Calculations on La<sub>3</sub>HfBi<sub>5</sub> (No. 193) with r2SCAN+rVV10 yield a DOS at E<sub>F</sub> with SOC of 0.39 per eV per atom. With r2SCAN+rVV10, we obtain for LaBi<sub>3</sub> (No. 63) a DOS at E<sub>F</sub> with SOC of 0.50 per eV per atom. Calculations on K<sub>3</sub>Li<sub>2</sub>HgF<sub>8</sub> (No. 164) with r²SCAN yield a DOS at E<sub>F</sub> with SOC of 0.60 per eV per atom. With r²SCAN, we obtain for Mg2Pt3Al9 (Cmcm) a DOS at E<sub>F</sub> with SOC of 0.17 per eV per atom and a cohesion energy calculated with SO coupling of 4.29 eV atom⁻¹. Calculations on Cs<sub>4</sub>Au<sub>3</sub> (No. 220) with r²SCAN yield a DOS at E<sub>F</sub> with SOC of 1.07 per eV per atom. Calculations on CaU<sub>3</sub>P<sub>4</sub> (No. 65) with r²SCAN yield a DOS at E<sub>F</sub> with SOC of 0.85 per eV per atom. With r²SCAN, we obtain for ZrTa5Nb4 (P4/mmm) a DOS at E<sub>F</sub> with SOC of 1.30 per eV per atom and a cohesion energy calculated with SO coupling of 6.81 eV atom⁻¹. Calculations on Hf<sub>4</sub>ZnGaC<sub>2</sub> (No. 187) with r²SCAN yield a DOS at E<sub>F</sub> with SOC of 0.38 per eV per atom.